{"compound": "VCr", "space_group": "Cmmm", "method": "mBEEF", "average volume per atom [A^3/atom]": 11.9}
{"compound": "TaCoNi", "space_group": "I4mm", "method": "EAM (force field)", "remark": "doubtful: it relaxed to a cell whose proportions differ from the given one's by over 8%", "average volume per atom [A^3/atom]": 12.8}
{"compound": "SrTlO2Br", "space_group": "P2_1/m", "method": "DFT (PBEsol)", "average volume per atom [A^3/atom]": 24.4}
{"compound": "ScZrFeGe2", "space_group": "C2/m", "method": "hybrid DFT (HSE06)", "average volume per atom [A^3/atom]": 16.7}